Computed values

benzaldehyde adsorbed on amorphous SiO2 with 2.1 OSiMe3 and 2.1 OH per nm², coverage 0.69 × 10¹⁴ cm⁻², molecular state / r2SCAN+rVV10 (remark: one small patch, and a learned potential made the glass; the surface is metastable, as it has a lower form; at best metastable, as a reacted form is lower in r2SCAN+rVV10) / deformation energy of the surface 0.26 eV / adsorbate contribution to the deformation energy 0.02 eV / adsorbate-surface interaction energy E$_{int}$ at the adsorbed geometry -1.04 eV / nonlocal correlation contribution to the adsorption energy (dispersion) -0.47 eV
atomic H on the unpassivated (001) facet of m-ZrO$_2$, 0.93 adsorbates per nm² / r2SCAN+rVV10 (remark: the surface is metastable, as it has a lower form) / deformation energy of the surface 1.30 eV / adsorbate-surface interaction energy E$_{int}$ at the adsorbed geometry -3.02 eV / nonlocal correlation contribution to the adsorption energy (dispersion) -0.05 eV / ΔE$_{ZPE}$ on adsorption 0.30 eV / maximum adsorbate vibrational wavenumber (harmonic approximation) 3574 cm^-1
Mo(C6H6)2 adsorbed on Si(100)-(2×1), with one OH and one H on each dimer, and every OH on the same side of the row, coverage 0.85 per nm², intact / r2SCAN+rVV10 (remark: the gap nearly closes, so it's sensitive to the cell and method) / deformation energy of the surface 0.07 eV / adsorbate contribution to the deformation energy 0.03 eV / adsorbate-surface interaction energy E$_{int}$ at the adsorbed geometry -0.81 eV / nonlocal correlation contribution to the adsorption energy (dispersion) -0.44 eV
tricarbonyl(2,3-dimethylbutadiene)ruthenium adsorbed on bare β-Mo2N(001), coverage 0.69 per nm², intact / r2SCAN+rVV10 (remark: partly dissociated, with a bond stretched by over 18%; the surface is metastable, as it has a lower form) / deformation energy of the surface 1.24 eV / adsorbate contribution to the deformation energy 7.44 eV / adsorbate-surface interaction energy E$_{int}$ at the adsorbed geometry -12.61 eV / nonlocal correlation contribution to the adsorption energy (dispersion) -1.26 eV